NaPdTl2F6 [I4/mmm], neutral F interstitial, 30-atom cell by rev-vdW-DF2 => electronic DOS in a window of about ±0.4 eV centered on the Fermi energy 0.294 states/eV per atom
In1 Ni6 Sn1 [P-6m2, hexagonal] by HSE12s => electronic DOS in a window of about ±0.4 eV centered on the Fermi energy 0.525 states/eV per atom
Hf3 N4 V1 [R-3m, rhombohedral], Hf-site W (W_Hf) (site 1 of 3), 5.56% W-doped by hybrid DFT (HSE06) (remark: doubtful: the cell isn't fully relaxed) => electronic DOS in a window of about ±0.4 eV centered on the Fermi energy 0.246 states/eV per atom
Ag1 Al1 Zr1 [P31m, trigonal] by r2SCAN+SOC => electronic DOS in a window of about ±0.4 eV centered on the Fermi energy 0.473 states/eV per atom
hexagonal ZrO, Zr-site Sc (ScZr) (6-fold site), 16.7% Sc-doped by DFT (r2SCAN) => electronic DOS in a window of about ±0.4 eV centered on the Fermi energy 0.298 states/eV per atom
Ba2 Hf1 La1 O6 [C2/m, monoclinic], Hf-site Sc (ScHf), sublattice concentration 1/4 by DFT (PBEsol) => electronic DOS in a window of about ±0.4 eV centered on the Fermi energy 0.844 states/eV per atom
B15 Ga3 O1 P17 [P31m, trigonal] by hybrid DFT (HSE06) => electronic DOS in a window of about ±0.4 eV centered on the Fermi energy 0.034 states/eV per atom
Te3 V2, Te-site Bi (Bi_Te) (site 1 of 3) in a sheet, 16.7% Bi-doped by r2SCAN+SOC => electronic DOS in a window of about ±0.4 eV centered on the Fermi energy 0.521 states/eV per atom